Simulation summary

* Ag2NiGe2O6 (Fdd2): PBE+U magnetic moment per atom 0.18 μB per atom
* tetragonal SrVBi2 (I4/mmm), -1.5% biaxial strain in the (001) plane: r2SCAN magnetic moment per atom 0.75 μB per atom
* trigonal ordered PtReS3.5Se0.5 (P3m1): PBE magnetic moment per atom 0.05 μB per atom
* cubic Mn2Ta2O7 (Fd-3m), spins ferromagnetic: PBE magnetic moment per atom 0.91 μB per atom
* hexagonal WVS4 (P-6m2): optB88-vdW magnetic moment per atom 0.10 μB per atom
* L21 Ru2FeSi: BLYP magnetic moment per atom 1.00 μB per atom
* CsCl-type MnRh, +2% biaxial strain in the (001) plane: revPBE magnetic moment per atom 2.06 μB per atom
* tetragonal Fe3Co2Ni (P4/mmm): AM05 magnetic moment per atom 2.03 μB per atom
* orthorhombic TiVO4 (Imm2): HSE03 magnetic moment per atom 0.17 μB per atom
* B2 CoFe, -3% biaxial strain in the (001) plane: PBE magnetic moment per atom 2.19 μB per atom [lab value: unstrained CoFe (Pm-3m): saturation moment per atom = 2.4 μB (nearly complete atomic order)]
* cubic Mg2CeLa (Fm-3m), -0.5% biaxial strain in the (001) plane: PBEsol magnetic moment per atom 0.22 μB per atom
* β-FeB (Pnma), +1% biaxial strain in the (001) plane: PBEsol magnetic moment per atom 0.59 μB per atom [lab value: unstrained FeB (FeB type, Pnma): saturation moment per atom = 0.56 μB (bulk magnetic measurements)]